## F at the Σ9 (221)[1-10] symmetric tilt grain boundary in bcc Mo, 1.12 solute atoms per nm²
DFT (PBEsol) results
remark: the same calculation in r2SCAN missed its lab check
most negative segregation energy among the sites, from the most stable site in bulk Mo (negative = attractive): -2.80 eV